DFT results

am-Ga2O3, O atom (bonded to 3 Ga; 3.99 Å from the defect) at an O vacancy (charge 0; the missing O was bonded to 3 Ga; nearest metals Ga at 1.6 Å, Ga at 1.6 Å, Ga at 1.9 Å, Ga at 3.4 Å and Ga at 3.5 Å) | LAK on r²SCAN geometries (remark: such values missed their lab check; a learned potential made the glass; the sign means little, as η is near 1) | ¹⁷O quadrupole coupling constant (C_Q) 2.64 MHz
In-Ga-Zn oxide (amorphous, 10:1:1 metal atomic ratio), O atom (bonded to 2 In and 2 Zn; 4.00 Å from the defect) at an O vacancy (charge 0; the missing O was bonded to 2 In and 1 Ga; nearest metals In at 1.7 Å, In at 1.8 Å, Ga at 2.2 Å, In at 3.6 Å and Zn at 3.8 Å) | LAK on r²SCAN geometries (remark: such values missed their lab check; a learned potential made the glass; it may ionize in a larger cell) | ¹⁷O quadrupole coupling constant (C_Q) 2.28 MHz
amorphous In-Ga-Zn oxide (In:Ga:Zn = 1:3:2), O atom (bonded to 1 In, 2 Ga and 1 Zn; 3.31 Å from the defect) at an O vacancy holding one H (charge -1; as H on metal; the missing O was bonded to 2 Ga and 1 Zn; nearest metals Zn at 1.2 Å, Ga at 1.8 Å, Ga at 2.2 Å, Zn at 3.1 Å and Zn at 3.6 Å) | r2SCAN (remark: such values missed their lab check; a learned potential made the glass; metals trap two of the electrons, and in HSE06 such forms are almost never as stable as charge +1; includes a lasting rearrangement of the glass) | ¹⁷O quadrupole coupling constant (C_Q) 2.85 MHz | quadrupolar asymmetry parameter ηQ 0.75
amorphous In-Zn oxide (In:Zn = 1:2), O atom (bonded to 2 In and 2 Zn; 2.70 Å from the defect) at an O vacancy holding two H (charge 0; as two H on metals; the missing O was bonded to 2 In and 2 Zn; nearest metals Zn at 1.9 Å, In at 2.1 Å, In at 2.2 Å, Zn at 3.0 Å and Zn at 3.3 Å) | r2SCAN (remark: such values missed their lab check; a learned potential made the glass) | ¹⁷O quadrupole coupling constant (C_Q) 2.48 MHz | quadrupolar asymmetry parameter ηQ 0.32
a-In-Ga-O (cation ratio In:Ga = 2:1), O atom (bonded to 1 In and 2 Ga at 1.86 to 2.05 Å), no defects, quench #2 | r²SCAN with semicore states (remark: such values missed their lab check; a learned potential made the glass) | ¹⁷O quadrupole coupling constant (C_Q) 5.58 MHz
am-InGaZnO4, O atom (bonded to 2 Ga and 1 Zn; to 1 In and 2 Ga without the defect; 2.56 Å from the defect) at an O vacancy holding two H (charge 0; as two H on metals; the missing O was bonded to 2 In and 1 Ga; nearest metals In at 2.0 Å, Ga at 2.0 Å, In at 2.9 Å, Ga at 3.6 Å and Ga at 3.9 Å) | r2SCAN (remark: such values missed their lab check; a learned potential made the glass; includes a lasting rearrangement of the glass) | ¹⁷O quadrupole coupling constant (C_Q) 5.53 MHz | quadrupolar asymmetry parameter ηQ 0.70
In-Ga-Zn oxide (amorphous, 5:1:3 metal atomic ratio), O atom (bonded to 3 In and 1 Zn; 3.53 Å from the defect) at an O vacancy holding two H (charge +2; as one H on metal and a hydroxyl; the missing O was bonded to 2 In and 1 Zn; nearest metals In at 2.0 Å, In at 2.1 Å, Zn at 2.3 Å, In at 3.2 Å and Zn at 3.3 Å) | r2SCAN (remark: such values missed their lab check; a learned potential made the glass) | ¹⁷O quadrupole coupling constant (C_Q) -0.83 MHz | quadrupolar asymmetry parameter ηQ 0.54
In-Ga-Zn oxide (amorphous, 2:1:1 metal atomic ratio), O atom (bonded to 2 In and 1 Ga at 1.88 to 2.20 Å), no defects, quench #2 | HSE06 on r²SCAN geometries (remark: such values missed their lab check; a learned potential made the glass) | ¹⁷O quadrupole coupling constant (C_Q) 5.62 MHz
In-Ga-Zn oxide (amorphous, 1:1:4 metal atomic ratio), O atom (bonded to 1 In and 3 Zn; 2.98 Å from the defect) at an O vacancy holding two H (charge +2; as one H on metal and a hydroxyl; the missing O was bonded to 4 Zn; nearest metals Zn at 2.0 Å, Zn at 2.3 Å, Zn at 2.3 Å, Zn at 2.3 Å and Zn at 3.5 Å) | HSE06 on r²SCAN geometries (remark: such values missed their lab check; a learned potential made the glass) | ¹⁷O quadrupole coupling constant (C_Q) 2.80 MHz
In-Ga-Zn oxide (amorphous, 1:4:1 metal atomic ratio), O atom (bonded to 2 Ga and 1 Zn; 2.91 Å from the defect) at an O vacancy holding one H (charge -1; as H on metal; the missing O was bonded to 1 In and 2 Ga; nearest metals Ga at 1.7 Å, In at 1.8 Å, Ga at 2.3 Å, Ga at 3.2 Å and Ga at 3.3 Å) | r2SCAN (remark: such values missed their lab check; a learned potential made the glass; metals trap two of the electrons, and in HSE06 such forms are almost never as stable as charge +1; the sign means little, as η is near 1) | ¹⁷O quadrupole coupling constant (C_Q) -4.96 MHz | quadrupolar asymmetry parameter ηQ 0.96
a-In-Ga-O (cation ratio In:Ga = 3:1), O atom (bonded to 2 In and 1 Ga; 3.54 Å from the defect) at interstitial H (charge -1; as a hydroxyl; nearest metals In at 2.7 Å, In at 2.7 Å, In at 2.7 Å, Ga at 2.8 Å and In at 3.2 Å) | r2SCAN (remark: such values missed their lab check; a learned potential made the glass; metals trap two of the electrons, and in HSE06 such forms are almost never as stable as charge +1; includes a lasting rearrangement of the glass) | ¹⁷O quadrupole coupling constant (C_Q) 5.23 MHz | quadrupolar asymmetry parameter ηQ 0.40
In-Ga-Zn oxide (amorphous, 3:1:1 metal atomic ratio), O atom (bonded to 2 In, 1 Ga and 1 Zn; 3.80 Å from the defect) at interstitial H (charge -1; as H on metal; nearest metals In at 1.7 Å, In at 2.1 Å, In at 3.1 Å, In at 3.5 Å and Ga at 4.0 Å) | LAK on r²SCAN geometries (remark: such values missed their lab check; a learned potential made the glass; usually not the lowest form at this charge; includes a lasting rearrangement of the glass) | ¹⁷O quadrupole coupling constant (C_Q) -2.43 MHz
a-In-Ga-O (cation ratio In:Ga = 1:2), O atom (bonded to 2 In and 2 Ga; 3.50 Å from the defect) at interstitial H (charge -1; as H on metal; nearest metals Ga at 1.5 Å, In at 3.0 Å, In at 3.0 Å, Ga at 3.1 Å and Ga at 3.2 Å) | HSE06 on r²SCAN geometries (remark: such values missed their lab check; a learned potential made the glass; usually not the lowest form at this charge) | ¹⁷O quadrupole coupling constant (C_Q) -2.94 MHz
In-Ga-Zn oxide (amorphous, 4:2:3 metal atomic ratio), O atom (bonded to 2 Ga and 1 Zn; 3.70 Å from the defect) at interstitial H (charge -1; as a hydroxyl; nearest metals Zn at 2.3 Å, Ga at 2.5 Å, Zn at 2.6 Å, In at 2.8 Å and Zn at 2.9 Å) | HSE06 on r²SCAN geometries (remark: such values missed their lab check; a learned potential made the glass; it may ionize in a larger cell; metals trap two of the electrons, and in HSE06 such forms are almost never as stable as charge +1; includes a lasting rearrangement of the glass) | ¹⁷O quadrupole coupling constant (C_Q) 5.21 MHz
In-Ga-Zn oxide (amorphous, 5:1:6 metal atomic ratio), O atom (bonded to 1 In and 3 Zn; 3.26 Å from the defect) at an O vacancy (charge +2; the missing O was bonded to 2 In and 2 Zn; nearest metals Zn at 2.0 Å, Zn at 2.4 Å, In at 2.4 Å, In at 2.7 Å and Zn at 3.0 Å) | LAK on r²SCAN geometries (remark: such values missed their lab check; a learned potential made the glass) | ¹⁷O quadrupole coupling constant (C_Q) -2.63 MHz
amorphous Ga-Zn oxide (Ga:Zn = 5:1), O atom (bonded to 2 Ga and 1 Zn at 1.85 to 2.00 Å), defect-free, quenched sample 1 | HSE06 on r²SCAN geometries (remark: such values missed their lab check; a learned potential made the glass) | ¹⁷O quadrupole coupling constant (C_Q) 5.41 MHz
amorphous In-Ga-Zn oxide (In:Ga:Zn = 4:1:1), O atom (bonded to 4 In; 3.27 Å from the defect) at an O vacancy holding two H (charge +2; as one H on metal and a hydroxyl; the missing O was bonded to 3 In and 1 Zn; nearest metals Zn at 1.9 Å, In at 2.1 Å, In at 2.2 Å, In at 2.4 Å and In at 3.6 Å) | r2SCAN (remark: such values missed their lab check; a learned potential made the glass) | ¹⁷O quadrupole coupling constant (C_Q) -3.00 MHz | quadrupolar asymmetry parameter ηQ 0.80
In-Ga-Zn oxide (amorphous, 2:2:1 metal atomic ratio), O atom (bonded to 1 In, 2 Ga and 1 Zn at 1.85 to 2.35 Å), no defects, quench #1 | r2SCAN (remark: such values missed their lab check; a learned potential made the glass) | ¹⁷O quadrupole coupling constant (C_Q) 2.43 MHz | quadrupolar asymmetry parameter ηQ 0.83
amorphous Ga-Zn oxide (Ga:Zn = 1:1), O atom (bonded to 1 Ga and 3 Zn; 4.00 Å from the defect) at an O vacancy (charge 0; the missing O was bonded to 2 Ga and 1 Zn; nearest metals Zn at 1.6 Å, Ga at 1.6 Å, Ga at 2.7 Å, Zn at 3.7 Å and Ga at 3.7 Å) | LAK on r²SCAN geometries (remark: such values missed their lab check; a learned potential made the glass) | ¹⁷O quadrupole coupling constant (C_Q) -4.40 MHz
am-In2O3, O atom (bonded to 4 In; 2.34 Å from the defect) at interstitial H (charge -1; as a hydroxyl; nearest metals In at 2.5 Å, In at 2.5 Å, In at 2.6 Å, In at 2.8 Å and In at 2.8 Å) | HSE06 on r²SCAN geometries (remark: such values missed their lab check; a learned potential made the glass; it may ionize in a larger cell; metals trap two of the electrons, and in HSE06 such forms are almost never as stable as charge +1; includes a lasting rearrangement of the glass) | ¹⁷O quadrupole coupling constant (C_Q) 4.08 MHz
a-In-Zn-O (cation ratio In:Zn = 1:5), O atom (bonded to 4 Zn at 1.93 to 2.04 Å), no defects, quench #1 | LAK on r²SCAN geometries (remark: such values missed their lab check; a learned potential made the glass) | ¹⁷O quadrupole coupling constant (C_Q) 2.92 MHz
In-Ga-Zn oxide (amorphous, 2:1:3 metal atomic ratio), O atom (bonded to 2 In and 2 Zn; 3.24 Å from the defect) at an O vacancy (charge +2; the missing O was bonded to 2 In and 2 Zn; nearest metals Zn at 2.5 Å, Zn at 2.5 Å, In at 2.5 Å, In at 3.0 Å and Zn at 3.1 Å) | r2SCAN (remark: such values missed their lab check; a learned potential made the glass) | ¹⁷O quadrupole coupling constant (C_Q) -2.23 MHz | quadrupolar asymmetry parameter ηQ 0.26
In-Ga-Zn oxide (amorphous, 2:1:2 metal atomic ratio), O atom (bonded to 3 In and 1 Zn; 2.73 Å from the defect) at interstitial H (charge -1; as H on metal; nearest metals In at 1.9 Å, In at 2.0 Å, Zn at 3.1 Å, Zn at 3.2 Å and In at 3.3 Å) | r2SCAN (remark: such values missed their lab check; a learned potential made the glass; the structure isn't a minimum in HSE06; usually not the lowest form at this charge) | ¹⁷O quadrupole coupling constant (C_Q) 3.40 MHz | quadrupolar asymmetry parameter ηQ 0.30